| Formula | Symmetry | System | Functional | Remark | Top optical phonon [cm-1] |
|---|---|---|---|---|---|
| GeHf5N8 | F-43m | - | PET-OMAD-S (machine-learned potential) | without LO-TO splitting | 809 |
| MgZnO2 | Pmm2 | - | DFT-PBEsol | without LO-TO splitting | 595 |
| TaMo3C4 | Pm-3m | - | MACE-MPA-0 (machine-learned potential) | without LO-TO splitting | 396 |
| PtCoSi4 | R-3m | - | SevenNet-l3i5 (machine-learned potential) | without LO-TO splitting | 380 |
| Ba2NiCl4I2 | I4/mmm | - | MACE-MPA-0 (machine-learned potential) | without LO-TO splitting | 295 |
| HfSSe | - | 2D sheet, +2.25% biaxial strain in its plane | PET-MAD-S 1.6 (machine-learned potential) | without LO-TO splitting | 290 |
| MnCoNi6 | P4/mmm | - | DFT-PBE | without LO-TO splitting | 275 |
| MgCuSSe | Pmm2 | - | PET-OMat-S (machine-learned potential) | without LO-TO splitting | 341 |
| Cd3S2Se | P3m1 | - | DFT-PBEsol | without LO-TO splitting | 291 |
| CsCl-type RuSi | Pm-3m | +2.4% shear strain between [001] and [110] | DFT-PBEsol | without LO-TO splitting | 270 |
| SnPt2S6 | P-31m | +2% biaxial strain in the (0001) plane, other dimensions held | PBE+D3(BJ) | without LO-TO splitting | 322 |
| IrCo2RuSi4 | Pm | - | MACE-MPA-0 (machine-learned potential) | without LO-TO splitting | 397 |